Relaxed structures from a DFT study of the etch step *SnF2 + HF(g) → *SnF2-F + H (on 1 O) (HF splitting its H-F bond; once the site has reacted with 2 HF) on bare rutile SnO2(110)

They can include metastable forms, forms that only their symmetry keeps from distorting, and reference structures, such as a clean host or a free molecule. Many lattices were held, and may come from another functional. Learned potentials proposed many of the starting structures, and made any amorphous part.

A slab (2 F, 2 H, 96 O and 48 Sn atoms), relaxed in r2SCAN+rVV10 with the first 72 atoms held:
148
Lattice="11.7086 0 0 4.0184 10.9974 0 0 0 27.5" pbc="T T F"
O 7.163 0.916 6
O 9.784 2.749 6
O 12.405 4.582 6
O 3.318 6.415 6
O 5.939 8.248 6
O 8.56 10.081 6
Sn 5.852 0 7.164
Sn 8.473 1.833 7.164
Sn 11.095 3.666 7.164
Sn 13.716 5.498 7.164
Sn 4.628 7.331 7.164
Sn 7.25 9.164 7.164
O 9.682 0.104 7.285
O 4.644 1.728 7.286
O 12.303 1.937 7.285
O 7.265 3.561 7.286
O 3.216 3.77 7.285
O 9.886 5.394 7.286
O 5.837 5.603 7.285
O 12.507 7.226 7.286
O 8.458 7.436 7.285
O 3.42 9.059 7.286
O 11.079 9.269 7.285
O 6.041 10.892 7.286
Sn 11.706 0 7.57
Sn 2.619 1.833 7.57
Sn 5.24 3.666 7.57
Sn 7.861 5.498 7.57
Sn 10.482 7.331 7.57
Sn 13.104 9.164 7.57
O 7.163 0.916 8.616
O 9.784 2.749 8.616
O 12.405 4.582 8.616
O 3.318 6.415 8.616
O 5.939 8.248 8.616
O 8.56 10.08 8.616
O 11.706 0 9.556
O 2.619 1.833 9.556
O 5.24 3.666 9.556
O 7.861 5.499 9.556
O 10.482 7.332 9.556
O 13.103 9.165 9.556
Sn 7.163 0.916 10.634
Sn 9.784 2.749 10.634
Sn 12.405 4.582 10.634
Sn 3.317 6.415 10.634
Sn 5.939 8.248 10.634
Sn 8.56 10.081 10.634
O 9.226 0.756 10.745
O 5.099 1.077 10.744
O 11.847 2.589 10.745
O 7.72 2.91 10.744
O 2.76 4.421 10.745
O 10.341 4.743 10.744
O 5.381 6.254 10.745
O 12.962 6.576 10.744
O 8.002 8.087 10.745
O 3.875 8.409 10.744
O 10.623 9.92 10.745
O 6.496 10.242 10.744
Sn 1.308 0.916 10.898
Sn 3.929 2.749 10.898
Sn 6.551 4.582 10.898
Sn 9.172 6.415 10.898
Sn 11.793 8.248 10.898
Sn 14.414 10.081 10.898
O 11.706 0 12.166
O 2.619 1.833 12.166
O 5.24 3.666 12.166
O 7.861 5.498 12.166
O 10.482 7.331 12.166
O 13.104 9.164 12.166
O 7.206 0.948 12.739
O 9.783 2.75 12.744
O 12.36 4.552 12.739
O 3.315 6.416 12.715
O 5.937 8.25 12.721
O 8.56 10.083 12.716
Sn 5.871 0.016 13.959
Sn 13.693 5.485 13.959
Sn 4.622 7.33 13.988
Sn 7.253 9.169 13.989
O 4.682 1.674 14.126
Sn 8.518 1.866 14.106
Sn 11.047 3.634 14.106
O 3.175 3.827 14.125
O 12.545 7.172 14.126
O 11.039 9.326 14.124
O 9.654 0.144 14.18
Sn 2.623 1.836 14.235
O 12.275 1.977 14.18
O 7.29 3.524 14.182
Sn 5.233 3.666 14.234
O 9.911 5.357 14.181
O 5.797 5.666 14.159
Sn 10.485 7.337 14.235
O 8.413 7.494 14.16
O 3.462 9.005 14.161
Sn 13.099 9.161 14.235
O 6.078 10.834 14.161
Sn 11.704 0.003 14.254
Sn 7.862 5.498 14.253
O 7.14 0.901 15.332
O 12.424 4.599 15.332
O 3.306 6.41 15.325
O 5.937 8.249 15.327
O 8.569 10.089 15.325
O 9.782 2.75 15.465
O 2.661 1.837 16.258
O 5.193 3.668 16.257
O 7.825 5.551 16.311
O 10.497 7.374 16.258
O 13.084 9.126 16.258
O 4.048 10.95 16.311
Sn 7.168 0.925 17.307
Sn 12.394 4.579 17.307
Sn 3.308 6.413 17.309
Sn 5.936 8.251 17.303
Sn 8.564 10.088 17.309
O 9.168 0.778 17.567
Sn 1.344 0.958 17.634
O 5.134 1.026 17.62
O 11.845 2.649 17.561
O 7.717 2.854 17.558
O 2.72 4.477 17.621
Sn 6.511 4.547 17.631
O 10.394 4.726 17.569
O 5.345 6.31 17.604
Sn 9.218 6.44 17.634
O 12.997 6.525 17.62
O 7.961 8.14 17.604
O 3.91 8.361 17.604
O 10.583 9.976 17.62
Sn 14.362 10.061 17.633
O 6.527 10.191 17.604
Sn 3.927 2.752 17.76
Sn 11.79 8.251 17.76
Sn 9.781 2.751 17.987
O 2.616 1.795 18.899
O 5.24 3.709 18.898
O 7.783 5.609 18.902
O 10.441 7.348 18.899
O 13.139 9.155 18.899
O 4.089 10.892 18.903
H 11.287 0.601 19.441
H 8.276 4.9 19.438
F 10.468 1.783 19.638
F 9.09 3.72 19.638

A slab (3 F, 3 H, 96 O and 48 Sn atoms), relaxed in r2SCAN+rVV10 with the first 72 atoms held:
150
Lattice="11.7086 0 0 4.0184 10.9974 0 0 0 27.5" pbc="T T F"
O 7.163 0.916 6
O 9.784 2.749 6
O 12.405 4.582 6
O 3.318 6.415 6
O 5.939 8.248 6
O 8.56 10.081 6
Sn 5.852 0 7.164
Sn 8.473 1.833 7.164
Sn 11.095 3.666 7.164
Sn 13.716 5.498 7.164
Sn 4.628 7.331 7.164
Sn 7.25 9.164 7.164
O 9.682 0.104 7.285
O 4.644 1.728 7.286
O 12.303 1.937 7.285
O 7.265 3.561 7.286
O 3.216 3.77 7.285
O 9.886 5.394 7.286
O 5.837 5.603 7.285
O 12.507 7.226 7.286
O 8.458 7.436 7.285
O 3.42 9.059 7.286
O 11.079 9.269 7.285
O 6.041 10.892 7.286
Sn 11.706 0 7.57
Sn 2.619 1.833 7.57
Sn 5.24 3.666 7.57
Sn 7.861 5.498 7.57
Sn 10.482 7.331 7.57
Sn 13.104 9.164 7.57
O 7.163 0.916 8.616
O 9.784 2.749 8.616
O 12.405 4.582 8.616
O 3.318 6.415 8.616
O 5.939 8.248 8.616
O 8.56 10.08 8.616
O 11.706 0 9.556
O 2.619 1.833 9.556
O 5.24 3.666 9.556
O 7.861 5.499 9.556
O 10.482 7.332 9.556
O 13.103 9.165 9.556
Sn 7.163 0.916 10.634
Sn 9.784 2.749 10.634
Sn 12.405 4.582 10.634
Sn 3.317 6.415 10.634
Sn 5.939 8.248 10.634
Sn 8.56 10.081 10.634
O 9.226 0.756 10.745
O 5.099 1.077 10.744
O 11.847 2.589 10.745
O 7.72 2.91 10.744
O 2.76 4.421 10.745
O 10.341 4.743 10.744
O 5.381 6.254 10.745
O 12.962 6.576 10.744
O 8.002 8.087 10.745
O 3.875 8.409 10.744
O 10.623 9.92 10.745
O 6.496 10.242 10.744
Sn 1.308 0.916 10.898
Sn 3.929 2.749 10.898
Sn 6.551 4.582 10.898
Sn 9.172 6.415 10.898
Sn 11.793 8.248 10.898
Sn 14.414 10.081 10.898
O 11.706 0 12.166
O 2.619 1.833 12.166
O 5.24 3.666 12.166
O 7.861 5.498 12.166
O 10.482 7.331 12.166
O 13.104 9.164 12.166
O 7.129 0.927 12.729
O 9.761 2.782 12.675
O 12.406 4.617 12.729
O 3.296 6.43 12.736
O 5.931 8.259 12.724
O 8.553 10.106 12.736
Sn 5.844 0.012 14.044
Sn 8.467 1.828 13.955
Sn 11.1 3.67 13.955
Sn 13.706 5.51 14.043
Sn 4.607 7.356 13.999
Sn 7.233 9.193 13.999
O 9.62 0.135 14.064
O 12.295 2.006 14.063
O 3.18 3.848 14.148
O 5.779 5.671 14.149
O 8.412 7.513 14.149
O 11.018 9.329 14.147
Sn 11.676 0.044 14.247
O 4.676 1.691 14.161
Sn 2.62 1.85 14.238
O 7.33 3.539 14.224
O 9.883 5.325 14.224
O 12.53 7.182 14.161
O 3.45 9.033 14.184
Sn 13.087 9.169 14.237
O 6.055 10.855 14.185
Sn 5.244 3.676 14.257
Sn 7.83 5.543 14.303
Sn 10.471 7.331 14.257
O 9.98 2.469 15.167
O 5.925 8.268 15.326
O 7.155 0.99 15.369
O 12.338 4.613 15.368
O 3.306 6.451 15.363
O 8.53 10.104 15.363
H 9.611 2.996 15.938
O 11.663 0.06 16.299
O 2.56 1.937 16.256
O 5.248 3.659 16.291
O 10.484 7.324 16.289
O 13.023 9.252 16.255
O 7.691 5.74 16.377
F 9.058 3.774 16.826
Sn 5.87 8.343 17.309
Sn 7.124 1.054 17.386
Sn 12.286 4.664 17.385
Sn 3.253 6.5 17.364
Sn 8.5 10.17 17.364
Sn 1.234 1.083 17.633
O 5.033 1.111 17.636
O 2.615 4.555 17.553
O 12.952 6.646 17.637
O 3.837 8.478 17.576
O 10.545 10.101 17.555
Sn 14.281 10.206 17.63
O 6.441 10.299 17.578
O 9.156 0.994 17.677
O 11.645 2.736 17.683
Sn 6.446 4.603 17.74
O 5.283 6.411 17.656
Sn 9.185 6.521 17.737
O 7.887 8.232 17.654
Sn 3.836 2.84 17.771
Sn 11.738 8.365 17.771
O 7.424 2.802 18.288
O 10.538 4.982 18.278
Sn 9.673 2.903 18.578
O 2.496 1.916 18.903
O 4.975 3.974 18.919
O 10.281 7.683 18.918
O 13.065 9.309 18.902
O 4.017 10.991 18.911
O 7.743 5.666 18.977
H 11.272 0.613 19.563
H 8.173 5.053 19.649
F 10.43 1.813 20.042
F 8.989 3.89 20.158
